- GaLaPd2Si [P4/nmm], neutral palladium vacancy: r2SCAN meta-GGA change in total supercell magnetisation on introducing a vacancy 0.00 μB
- CaTiN2 [P4/nmm], neutral N vacancy: r2SCAN meta-GGA change in total supercell magnetisation on introducing a vacancy 0.00 μB
- cobalt blue (CoAl2O4), neutral oxygen vacancy: r2SCAN meta-GGA change in total supercell magnetisation on introducing a vacancy 0.00 μB
- CInZr2 MAX phase [P63/mmc], neutral carbon vacancy: r2SCAN meta-GGA change in total supercell magnetisation on introducing a vacancy 0.00 μB
- Ag2ZrTe3 [C2/m], neutral Ag vacancy: r2SCAN+rVV10 change in total supercell magnetisation on introducing a vacancy 0.00 μB
- Cu2La3Pd3 [Cmcm], neutral palladium vacancy: r2SCAN meta-GGA change in total supercell magnetisation on introducing a vacancy 0.00 μB
- cobalt titanate [R-3], neutral oxygen vacancy: r2SCAN meta-GGA change in total supercell magnetisation on introducing a vacancy 0.00 μB
- AuLa3N [Pnma], neutral nitrogen vacancy: r2SCAN+rVV10 change in total supercell magnetisation on introducing a vacancy 0.00 μB
- rock-salt silver fluoride, neutral silver vacancy: r2SCAN+rVV10 change in total supercell magnetisation on introducing a vacancy 0.00 μB
- Ca2CrO6Ta [P21/c], neutral oxygen vacancy: r2SCAN+U change in total supercell magnetisation on introducing a vacancy 0.00 μB
- MoO6V3 [R3], neutral molybdenum vacancy: r2SCAN+U change in total supercell magnetisation on introducing a vacancy 0.00 μB
- orthorhombic indium tungstate, neutral oxygen vacancy: r2SCAN meta-GGA change in total supercell magnetisation on introducing a vacancy 0.00 μB